{"formula": "PtNa2H4", "sg": "#139", "xc": "G0W0 with the Bethe-Salpeter equation (from r2SCAN)", "calculated optical band gap (G0W0-BSE) [eV]": 3.80, "lowest direct exciton energy (G0W0+BSE) [eV]": 3.82, "calculated electron–hole binding energy counted in the optical gap E_opt [eV]": 0.65}
{"formula": "NbCu2KS4", "sg": "#40", "xc": "r2SCAN+rVV10", "mean atomic volume [Å³/atom]": 22.8}
{"formula": "FeLu2Na2O5", "sg": "#1", "xc": "r2SCAN+U", "largest atom-resolved magnetic moment [μ_B]": 3.28}
{"formula": "Au5Mg3Gd2", "sg": "#166", "xc": "GGA-PBE", "mean atomic volume [Å³/atom]": 21.0}
{"formula": "ZnK2Te2", "sg": "#72", "xc": "r²SCAN", "mean atomic volume [Å³/atom]": 35.7}
{"formula": "K2PtH3", "sg": "Cmmm", "xc": "r²SCAN", "mean atomic volume [Å³/atom]": 20.1}
{"formula": "AgCr2K3As4", "sg": "#12", "xc": "r²SCAN", "magnetic moment per atom [μ_B/atom]": 0.00}
{"formula": "AlHfAu2", "sg": "#225", "xc": "r²SCAN", "compression modulus [GPa]": 158}